DFT results

The (100) surface of Hf2ZrN (Cmmm) was studied in DFT (r2SCAN), where its specific surface energy equals 1.89 J/m^2.